First-principles data

We ran r2SCAN meta-GGA on a neutral vacant Fe site in NaFeO2 (sodium ferrite) in No. 92 (32-atom host supercell, chemical potentials taken from the elemental phases) (remark: doubtful: it includes the strain energy of another functional's geometry) and found that its formation enthalpy is 6.66 eV. We ran SevenNet-0 (machine-learned potential) on a neutral Nb-on-Se antisite in NbWS3Se in P3m1 (under +2% of biaxial strain in the (0001) plane, 24-atom cell, from the pure elements) (remark: doubtful: it includes the strain energy of another functional's geometry) and found that its formation enthalpy is 1.78 eV. We ran r2SCAN meta-GGA on a neutral S-on-P antisite defect in NbPS in No. 71 (30-atom host supercell, chemical potentials taken from the elemental phases) (remark: doubtful: it includes the strain energy of another functional's geometry) and found that its formation enthalpy is 0.35 eV. We ran DFT (PBEsol) on a neutral vacant Al site (next to 6 Al, 1 Cd and 3 Cu) in Al8CdCu3 in No. 65 (24-atom host supercell, chemical potentials taken from the elemental phases) and found that its formation enthalpy is 0.83 eV. When a neutral In vacancy in InGaN2 in R3m (28-atom cell, from the pure elements) is calculated with PBEsol+D3(BJ) (remark: doubtful: it includes the strain energy of another functional's geometry), the formation enthalpy is 6.60 eV. When a neutral interstitial O atom in AgAu2 in No. 164 (27-atom cell, Ag-rich growth conditions) is calculated with DFT-LDA (remark: doubtful: it includes the strain energy of another functional's geometry), the formation enthalpy is 0.79 eV. We ran PET-OMAD-S+D3(BJ) (machine-learned potential) on a neutral Mo interstitial in ordered Mo0.75W0.25S2 in No. 44 (24-atom host supercell, chemical potentials taken from the elemental phases) (remark: doubtful: the cells may differ in a second way, such as a distortion that only some of them made, so their differences needn't come from the stated change) and found that its formation enthalpy is 1.29 eV. When a neutral interstitial B atom in ZrBr3 (zirconium(III) bromide) in No. 193 (24-atom cell, Zr-rich growth conditions) is calculated with MACE-MPA-0 (machine-learned potential) (remark: doubtful: it includes the strain energy of another functional's geometry), the formation enthalpy is 3.37 eV. We ran PET-OMat-S (machine-learned potential) on a neutral vacant In site (next to 1 As and 3 Sb) in ordered InAs0.5Sb0.5 in No. 156 (36-atom host supercell, chemical potentials taken from the elemental phases) and found that its formation enthalpy is 2.11 eV. When a neutral Ga interstitial in ordered Sc0.25Ga0.5Al0.25N in No. 111 (32-atom host supercell, chemical potentials taken from the elemental phases) is calculated with MACE-MPA-0+D3(BJ) (machine-learned potential), the formation enthalpy is 4.09 eV. We ran DFT-LDA on a neutral interstitial H atom in C3HfNbTa in No. 156 (24-atom host supercell, chemical potentials taken from the elemental phases) (remark: doubtful: it includes the strain energy of another functional's geometry) and found that its formation enthalpy is 1.06 eV. When a neutral Ga vacancy (site 4 of 7) in InGa7Se8 in P3m1 (48-atom cell, from the pure elements) is calculated with PBE+D3(BJ), the formation enthalpy is 2.60 eV. When a neutral C-on-N antisite defect (site 2 of 2) in CN3Zr4 in No. 12 (32-atom host supercell, chemical potentials taken from the elemental phases) is calculated with PET-OMat-S (machine-learned potential), the formation enthalpy is 2.17 eV. We ran DFT (PBE) on a neutral interstitial H atom in hexagonal cadmium(II) telluride (36-atom cell, Te-rich growth conditions) (remark: doubtful) and found that its formation enthalpy is 1.63 eV. When a neutral vacant Sn site (next to 1 Si and 3 Sn) in ordered Sn0.875Si0.125 in No. 215 (32-atom cell, Sn-rich growth conditions) is calculated with DFT-LDA, the formation enthalpy is 1.26 eV. We ran r2SCAN+rVV10 on a neutral vacant N site (site 5 of 6) in Al4GaInN6 in No. 8 (36-atom host supercell, chemical potentials taken from the elemental phases) (remark: doubtful: it includes the strain energy of another functional's geometry) and found that its formation enthalpy is 3.79 eV.